First-principles data

Crystal	Symmetry	System	Theory	Remark	Result
Ba5SrMo4O18	C2	-	HSE06	-	theoretical smallest valence-to-conduction band separation at the same k-point 4.40 eV; theoretical band gap including spin-orbit coupling 4.37 eV; D_calc 5.86 g/cm^3; E_compound − E_competing phases 44 meV/atom
ErAgPb	P-62m	-	RPBE	-	RPBE adsorption energy of CO -1.02 eV
K3SbS4	Cmc21	-	r2SCAN+rVV10	-	incompressibility 19 GPa
LuBi3O6	R-3	interstitial H	the study of a defect (r2SCAN, against HSE06's band edges)	-	ΔH_f of the defect at E_F = E_VBM + E_g/2 in its most favorable growth limit 0.21 eV
MgSbO3	R3	-	HSE06	-	theoretical smallest valence-to-conduction band separation at the same k-point 3.11 eV; theoretical band gap including spin-orbit coupling 3.00 eV
Er6MnBi2	P-62m, hexagonal	-	r2SCAN	-	rigidity modulus 35 GPa; tensile modulus 87 GPa
CrBrCl2	C2/m, monoclinic	-	HSE06	-	theoretical smallest valence-to-conduction band separation at the same k-point 3.49 eV
RuSiB	Pnma, orthorhombic	spin-restricted	r2SCAN	-	ΔE_f -0.09 eV atom⁻¹
BaPb2Cl6	P-31m, trigonal	-	G₀W₀@r2SCAN	-	theoretical QP gap at the G0W0 level 5.83 eV
ErCu4Be	R3m, rhombohedral	(11-20) slab	r2SCAN	-	surface energy σ 1.74 J m⁻²
Sc4C3	I-43d	-	r2SCAN+rVV10	-	rigidity modulus 74 GPa; tensile modulus 185 GPa
Rb2InGe4As7	Cm, monoclinic	(100) slab	r2SCAN+rVV10	may be polar	surface energy σ 0.37 J m⁻²